Computed values

silicon, Ti at a substitutional site, charge -1, spin 1/2, about D2d symmetry, nucleus: Si with 4 Si at 2.34 to 2.36 Å, 3.87 Å from the atom with the most spin, mean of 4 alike by PBEsol on HSE06 geometries (remark: sensitive to the k-mesh) -> net spin on the atom (in its Voronoi cell) 0.003 electrons
4H-silicon carbide, Al–vacancy complex (Al_Si–V_C), 4H polytype, charge -2, spin 1/2, on the hexagonal site of Si and the quasi-cubic site of C, about Cs symmetry, nucleus: Si with 4 C at 1.87 to 1.90 Å, 3.13 Å from the atom with the most spin, mean of 2 alike by DFT-HSE06 -> net spin on the atom (in its Voronoi cell) 0.014 electrons, net s spin on the atom (in its PAW sphere) 0.001 electrons, net p spin on the atom (in its PAW sphere) 0.005 electrons, net d spin on the atom (in its PAW sphere) 0.004 electrons
α-quartz SiO2 (P3221), C on Si's site next to a vacancy of O, charge +1, spin 1/2, about C1 symmetry, nucleus: Si with 3 O at 1.62 Å, with the most spin by DFT-HSE06 (remark: this charge is never the stable one) -> net spin on the atom (in its Voronoi cell) 0.695 electrons, net s spin on the atom (in its PAW sphere) 0.118 electrons, net p spin on the atom (in its PAW sphere) 0.158 electrons, net d spin on the atom (in its PAW sphere) 0.021 electrons
zinc blende boron nitride, N-site vacancy, charge 0, spin 1/2, about D2d symmetry, nucleus: B with 3 N at 1.53 to 1.60 Å, with the most spin, mean of 4 alike by DFT-HSE06 -> net spin on the atom (in its Voronoi cell) 0.189 electrons, net s spin on the atom (in its PAW sphere) 0.025 electrons, net p spin on the atom (in its PAW sphere) 0.091 electrons